{"formula": "Cs2SnTe4", "sg": "Pnma", "xc": "r2SCAN+rVV10", "Cs 5p orbital occupancy per atom": 6.0, "centroid of the occupied Cs 5p PDOS (E_VBM = 0) [eV]": -8.44, "Sn 5s orbital occupancy per atom": 1.4, "centroid of the occupied Sn 5s PDOS (E_VBM = 0) [eV]": -7.53, "Sn 5p orbital occupancy per atom": 2.3, "Te 5s orbital occupancy per atom": 1.8}
{"formula": "LaPd5Sn2", "sg": "Immm", "xc": "r²SCAN", "La 5d orbital occupancy per atom": 2.0, "centroid of the occupied La 5d PDOS (EF = 0) [eV]": -3.13, "La 4f orbital occupancy per atom": 0.2, "centroid of the occupied La 4f PDOS (EF = 0) [eV]": -2.71, "Pd 4d orbital occupancy per atom": 9.3, "centroid of the occupied Pd 4d PDOS (EF = 0) [eV]": -3.20}
{"formula": "La4CSe3", "sg": "P2/c", "xc": "r2SCAN+rVV10", "La 5d orbital occupancy per atom": 2.0, "La 4f orbital occupancy per atom": 0.2, "centroid of the occupied La 4f PDOS (EF = 0) [eV]": -2.41, "C 2p orbital occupancy per atom": 3.2, "centroid of the occupied C 2p PDOS (EF = 0) [eV]": -1.63, "Se 4p orbital occupancy per atom": 4.5}
{"formula": "CuMg4Al9Si9O36", "sg": "P2", "xc": "r²SCAN", "Cu 3d orbital occupancy per atom": 9.9, "centroid of the occupied Cu 3d PDOS (E_VBM = 0) [eV]": -0.53, "Al 3p orbital occupancy per atom": 0.7, "centroid of the occupied Al 3p PDOS (E_VBM = 0) [eV]": -5.58, "Si 3p orbital occupancy per atom": 0.9, "centroid of the occupied Si 3p PDOS (E_VBM = 0) [eV]": -6.55}
{"formula": "KRhO2", "sg": "R-3m", "xc": "r²SCAN", "K 3p orbital occupancy per atom": 5.9, "centroid of the occupied K 3p PDOS (E_VBM = 0) [eV]": -14.02, "Rh 4d orbital occupancy per atom": 7.3, "centroid of the occupied Rh 4d PDOS (E_VBM = 0) [eV]": -2.33, "O 2p orbital occupancy per atom": 4.9, "centroid of the occupied O 2p PDOS (E_VBM = 0) [eV]": -4.20}
{"formula": "Mg2Ni", "sg": "Fddd", "xc": "r²SCAN", "Ni 3d orbital occupancy per atom": 9.1, "centroid of the occupied Ni 3d PDOS (EF = 0) [eV]": -1.54}
{"formula": "C10H8FNO2S", "sg": "P-1", "xc": "r2SCAN+rVV10", "C 2p orbital occupancy per atom": 2.8, "centroid of the occupied C 2p PDOS (E_VBM = 0) [eV]": -4.13, "H 1s orbital occupancy per atom": 0.7, "centroid of the occupied H 1s PDOS (E_VBM = 0) [eV]": -5.33, "O 2p orbital occupancy per atom": 4.8, "centroid of the occupied O 2p PDOS (E_VBM = 0) [eV]": -2.97}
{"formula": "C6H8N6O4", "sg": "P-1", "xc": "r2SCAN+rVV10", "C 2p orbital occupancy per atom": 2.3, "centroid of the occupied C 2p PDOS (E_VBM = 0) [eV]": -5.93, "H 1s orbital occupancy per atom": 0.6, "centroid of the occupied H 1s PDOS (E_VBM = 0) [eV]": -6.81, "O 2p orbital occupancy per atom": 4.5, "centroid of the occupied O 2p PDOS (E_VBM = 0) [eV]": -3.13}